DFT results

HfCo2Si2 [I4/mmm], (001) surface orientation, [100] transport direction, no grain boundaries, purely diffuse surface scattering by r2SCAN + a Boltzmann size-effect model (remark: not checked against measurements; its bulk resistivity comes from a calculation that missed its lab check) => electrical resistivity as a 5 nm thin film at 295 K 37.4 micro-ohm cm, electrical resistivity as a 10 nm thin film at 295 K 28.6 micro-ohm cm, electrical resistivity as a 20 nm thin film at 295 K 23.3 micro-ohm cm
AuCd-type MoIr, single-crystalline, specularity parameter p = 0, average over crystal orientations by r2SCAN + SOC + a Boltzmann size-effect model (remark: not checked against measurements; its bulk resistivity comes from a calculation that missed its lab check; the phonons aren't converged) => electrical resistivity as a 5 nm thin film at 295 K 21.2 micro-ohm cm, electrical resistivity as a 10 nm thin film at 295 K 17.3 micro-ohm cm, electrical resistivity as a 20 nm thin film at 295 K 15.3 micro-ohm cm, electrical resistivity as a 50 nm thin film at 295 K 14.1 micro-ohm cm
LuPdAl [P-62m], averaged over orientations, single crystal with fully diffuse surfaces by RPBE + a Boltzmann size-effect model (remark: not checked against measurements; its bulk resistivity comes from a calculation that missed its lab check; the phonons aren't converged; the lattice has imaginary phonons at 295 K in one or more functionals) => electrical resistivity as a 5 nm thin film at 295 K 48.0 micro-ohm cm, electrical resistivity as a 10 nm thin film at 295 K 39.7 micro-ohm cm, electrical resistivity as a 20 nm thin film at 295 K 35.6 micro-ohm cm, electrical resistivity as a 50 nm thin film at 295 K 33.3 micro-ohm cm
Pt2Al3 [P-3m1], (10-10) surface orientation, [-12-10] transport direction, no grain boundaries, purely diffuse surface scattering by r2SCAN + a Boltzmann size-effect model (remark: not checked against measurements; its bulk resistivity comes from a calculation that missed its lab check) => electrical resistivity as a 5 nm thin film at 295 K 17.1 micro-ohm cm, electrical resistivity as a 10 nm thin film at 295 K 11.8 micro-ohm cm, electrical resistivity as a 20 nm thin film at 295 K 8.63 micro-ohm cm
khatyrkite (CuAl2), single-crystalline, specularity parameter p = 0, average over crystal orientations by PBEsol + a Boltzmann size-effect model (remark: not checked against measurements; its bulk resistivity comes from a calculation that missed its lab check) => electrical resistivity as a 5 nm thin film at 295 K 12.1 micro-ohm cm, electrical resistivity as a 10 nm thin film at 295 K 8.72 micro-ohm cm, electrical resistivity as a 20 nm thin film at 295 K 6.87 micro-ohm cm, electrical resistivity as a 50 nm thin film at 295 K 5.71 micro-ohm cm
B2 IrAl [Pm-3m], averaged over orientations, single crystal with fully diffuse surfaces by RPBE + a Boltzmann size-effect model (remark: not checked against measurements; its bulk resistivity comes from a calculation that missed its lab check) => electrical resistivity as a 5 nm thin film at 295 K 23.9 micro-ohm cm, electrical resistivity as a 10 nm thin film at 295 K 15.4 micro-ohm cm, electrical resistivity as a 20 nm thin film at 295 K 10.4 micro-ohm cm, electrical resistivity as a 50 nm thin film at 295 K 6.77 micro-ohm cm
NiZnSb [F-43m], (110) surface orientation, [1-10] transport direction, no grain boundaries, purely diffuse surface scattering by r2SCAN + a Boltzmann size-effect model (remark: not checked against measurements; its bulk resistivity comes from a calculation that missed its lab check) => electrical resistivity as a 5 nm thin film at 295 K 15.0 micro-ohm cm, electrical resistivity as a 10 nm thin film at 295 K 11.8 micro-ohm cm, electrical resistivity as a 20 nm thin film at 295 K 9.79 micro-ohm cm
TiPt8 [I4/mmm], monocrystalline with (100) top facet, current flow in the plane of that facet and normal to [001], zero surface specularity by r2SCAN + a Boltzmann size-effect model (remark: not checked against measurements; its bulk resistivity comes from a calculation that missed its lab check) => electrical resistivity as a 5 nm thin film at 295 K 20.2 micro-ohm cm, electrical resistivity as a 10 nm thin film at 295 K 16.5 micro-ohm cm, electrical resistivity as a 20 nm thin film at 295 K 14.6 micro-ohm cm
face-centered cubic Ir, (001) surface orientation, [110] transport direction, no grain boundaries, purely diffuse surface scattering by r2SCAN + a Boltzmann size-effect model => electrical resistivity as a 5 nm thin film at 295 K 8.36 micro-ohm cm, electrical resistivity as a 10 nm thin film at 295 K 6.59 micro-ohm cm, electrical resistivity as a 20 nm thin film at 295 K 5.60 micro-ohm cm
Sc2RuIn [P4/mmm], (111) surface orientation, [1-10] transport direction, no grain boundaries, purely diffuse surface scattering by r2SCAN + a Boltzmann size-effect model (remark: not checked against measurements; its bulk resistivity comes from a calculation that missed its lab check) => electrical resistivity as a 5 nm thin film at 295 K 53.8 micro-ohm cm, electrical resistivity as a 10 nm thin film at 295 K 36.1 micro-ohm cm, electrical resistivity as a 20 nm thin film at 295 K 26.6 micro-ohm cm
LiPd2Sn [Fm-3m], monocrystalline with (111) top facet, current flow in the plane of that facet and normal to [10-1], zero surface specularity by r2SCAN + a Boltzmann size-effect model (remark: not checked against measurements; its bulk resistivity comes from a calculation that missed its lab check; the phonons aren't converged; the lattice has imaginary phonons at 295 K in one or more functionals) => electrical resistivity as a 5 nm thin film at 295 K 17.7 micro-ohm cm, electrical resistivity as a 10 nm thin film at 295 K 13.5 micro-ohm cm, electrical resistivity as a 20 nm thin film at 295 K 11.2 micro-ohm cm
NiAs-type RhTe, (10-11) surface orientation, [-12-10] transport direction, no grain boundaries, purely diffuse surface scattering by r2SCAN + a Boltzmann size-effect model (remark: not checked against measurements; its bulk resistivity comes from a calculation that missed its lab check) => electrical resistivity as a 5 nm thin film at 295 K 41.3 micro-ohm cm, electrical resistivity as a 10 nm thin film at 295 K 34.3 micro-ohm cm, electrical resistivity as a 20 nm thin film at 295 K 31.0 micro-ohm cm